{"formula": "BeCo5Mn2", "sg": "No. 38", "xc": "r2SCAN", "volumetric mass density [g/cc]": 7.83, "energy above the lowest-energy combination of other phases [meV per atom]": 72, "atomisation energy per atom [eV/atom]": 4.32, "total DOS at the Fermi energy [per eV per atom]": 0.71}
{"formula": "zinc-blende BeO", "xc": "AFQMC on cohesion (with the RPA's size correction)", "AFQMC cohesive energy [eV/atom]": 6.15, "fraction of the cohesive energy due to electron correlation [%]": 24, "experiment": "BeO (P63mc): cohesive energy 1170 kJ/mol, or 6.063 eV per atom (enthalpy of atomization)"}